First-principles data

formula, space group, functional, result
BaAg₂Zn, R3̄m, PBEsol, elastic Debye temperature 187.4 K
Ag2GaBSeS3, P1, PBEsol, static dielectric constant 10.9